Calculated properties

Formula	Space group	Method	Result
Y₂FeN₃ (yttrium iron nitride)	Immm	r2SCAN meta-GGA	theoretical E_gap 0.92 eV
Ba2LaVO6	Cmc21	r2SCAN meta-GGA	E_form -3.21 eV per atom
Sc₂PS	R-3m	r2SCAN meta-GGA	theoretical E_gap 0.00 eV
zinc(II) hydroxide	P-3m1	r2SCAN+rVV10	electron effective mass m* 0.36 m_0